First-principles data

SiHMe3 adsorbed on bare Cu(111) (1.14 intact molecules per nm²) was studied in vdW-DF2, where its d_min(H_ads-Cu_surf) equals 1.88 angstrom.